Simulation summary

With rev-vdW-DF2, we obtain for the reaction Ir(acac)2* + O* → Ir(CH3C(O)CC(CH3)O)(acac)* + OH* on Ir(111) (acac: acetylacetonate) (remark: this method missed its lab check; the barrier may be too low, as DFT didn't follow the whole path) an E_TS − E_IS, with the reactants adsorbed separately as the initial state of 1.44 eV.
With PBEsol, we obtain for an atomic S adsorbate on the (111)-oriented surface of Ni (Fm-3m) (S adsorbed at a mid-terrace hcp site, coordinated to 3 terrace Ni atoms, on unreconstructed stepped (557) with 12.0 Å terraces and close-packed, square-microfacet A steps, one S every 7.3 Å along the step direction) a z − z(unrelaxed terrace) of 1.56 Å and a shortest S-Ni interatomic distance of 2.11 Å.
Calculations on the ligand-dissociation step Rh(cyclo[CCHCHCHCH])(C2H4)2* ⟶ Rh(C2H4)2* + cyclo[CCHCHCHCH]* at the Rh(211) surface with harmonic transition-state theory on rev-vdW-DF2 (remark: this method missed its lab check on barriers; a pose with a barely broken bond is lower; no saddle, and the path may rise further) yield a log₁₀(k_−1/s⁻¹), reverse step, per site with θ = 1 for each reacting adsorbate, T = 300 °C of 4.8.
Calculations on *SiH2Cl2 → *SiH2Cl + *Cl over Mo(111) with rev-vdW-DF2 (remark: it probably has a faster way to split) yield a d(Si–Cl) at the transition state for the bond being cleaved of 2.46 Å, a TS imaginary mode frequency with a frozen slab (absolute value) of 92 cm-1, a net Bader charge of the adsorbate at the transition state of -0.93 e and a zero-point energy correction to the forward activation energy of 0.00 eV.
With scalar-relativistic r²SCAN, we obtain for the Sc + Ga system (two neutral atoms in free space) (energy: CM frame, scattering: classical, potential: repulsive part, state: lowest found) (remark: not checked against measurements) a momentum-transport cross section for collisions at 100 eV of 3.63 Å², a momentum-transport cross section for collisions at 300 eV of 2.12 Å², a momentum-transport cross section for collisions at 1000 eV of 1.07 Å² and a momentum-transport cross section for collisions at 3000 eV of 0.544 Å².
Calculations on (Li, Hf)-codoped w-AlN with Li on 12.5% and Hf on 25% of cation sites (zero pressure, one Al30Hf12Li6N48 SQS) with PBEsol yield an ε_11^S (static, ⊥ c) of 9.88 and an ε_33^S (static) of 18.11.
Calculations on an In atom (bonded to 6 O; 3.41 Å from the defect) at an O vacancy (charge 0; the missing O was bonded to 1 In, 1 Ga and 2 Zn; nearest metals Zn at 1.7 Å, Zn at 1.7 Å, Ga at 1.7 Å, In at 2.4 Å and In at 3.4 Å) in a-InGaZnO4 obtained at a quenching rate of 270 K ps⁻¹ with LAK on r²SCAN geometries (remark: such values missed their lab check, which had only other elements; a learned potential made the glass; includes a lasting rearrangement of the glass) yield a C_Q (e²qQ/h) of ¹¹⁵In of -197 MHz.
Calculations on Ru–ring bond cleavage on Al-terminated RuAl(100) (Ru(cyclo[CH2CHCHCHCHCH])(CO)3* → Ru(CO)3* + cyclo[CH2CHCHCHCHCH]*) with RPBE//rev-vdW-DF2 yield an activation energy from the adsorbed reactant of 0.02 eV.
Calculations on AlFI* → AlF* + I* on Al/Co-terminated CoAl(110) with optB88-vdW//rev-vdW-DF2 (remark: this method puts whole depositions too far uphill; a bond is so stretched that an adsorbate may be little more than its pieces) yield a ΔE_rxn (species adsorbed separately) of -0.16 eV.
With HSE06 on r²SCAN geometries, we obtain for Si-doped In2O3 (Ia-3, 6.25% of In sites substituted, 1.9×10²¹ cm⁻³) (charge-neutral periodic doping, site bonded to 6 oxygen atoms, cell fixed to the undoped r2SCAN lattice, dopant site symmetry -3, no spin-orbit interaction) (remark: not checked against measurements; another form is close in energy, and other methods may prefer it) an E_F − E_CBM of 1.748 eV.
Calculations on the reaction NMe3 → C3H9N* (in which the surface's N-Si bond parts; NMe3 = trimethylamine) on a-Si3N4 with an areal density of 4.3 per nm² for NH2 and 4.3 per nm² for NH (1.16 nm² supercell, gas pressure 10 Pa) with transition-state theory on ωB97M-V//r²SCAN+rVV10 (remark: r2SCAN+rVV10 missed its lab check on sticking probabilities; its edge-sharing tetrahedra may be unusually reactive; one patch of a glass that a learned potential made; other bonds change too; the product can fall back, so it assumes a further step that takes 1 s; the slab has a lower form) yield a lg(r_net / s⁻¹) per site, competing pathways excluded, T = 150 °C of -9.9, a lg(r_net / s⁻¹) per site, competing pathways excluded, T = 250 °C of -10.5, a lg(r_net / s⁻¹) per site, competing pathways excluded, T = 350 °C of -11.0 and a lg(r_net / s⁻¹) per site, competing pathways excluded, T = 450 °C of -11.3.
With r²SCAN+rVV10 on rescaled r²SCAN geometries, we obtain for the bound vacancy–nitrogen pair in Hf (P63/mmc) (N coordinated by 5 Hf, vacancy formation energy included, N referenced to gas-phase N2) (remark: not checked against measurements; a site further from the vacancy may bind it more) a heat of solution without zero-point correction of -1.28 eV and a zero-point-corrected dissolution energy (zero-point term from r²SCAN) of -1.27 eV.
With r²SCAN, we obtain for the N_O–V_O pair in magnesium oxide MgO (lowest-energy configuration for each charge state) (remark: not checked against measurements) an ε(0/−1) − E_v of 3.66 eV, a pressure derivative of the (0/-1) level position above the valence-band maximum of 8 meV/GPa and a pressure coefficient of the energy separation from the (0/-1) level up to the CBM of 53 meV/GPa.
Calculations on the etch step (*Ge)3GeF + HF(g) + HF(g) → (*Ge)2GeF2 + *GeH + HF(g) (HF breaking the Ge-Ge back bond, with a second HF as the proton's relay) on slab of Ge(111) whose top-layer atoms are each capped with one H (1.25 nm² slab model) with transition-state theory on RPBE//r²SCAN+rVV10 (remark: r2SCAN+rVV10 missed its lab check on barriers) yield a decadic logarithm of the barrier-crossing rate constant in s⁻¹ from the adsorbed state at 25 °C of -25.8, a decadic logarithm of the barrier-crossing rate constant in s⁻¹ from the adsorbed state at 250 °C of -9.5 and a decadic logarithm of the barrier-crossing rate constant in s⁻¹ from the adsorbed state at 600 °C of -0.8.
With ωB97M-V//ωB97X-D3(BJ), we obtain for gaseous Zr(NH2)4 (name: tetraamidozirconium) a ΔE for cation relaxation from the neutral equilibrium structure of -0.88 eV.
With HSE06, we obtain for N on Se's site in zinc-blende ZnSe (F-43m) (remark: not checked against measurements) a maximum stable charge state of 0.00 e and a lowest charge state that is stable of -1 e.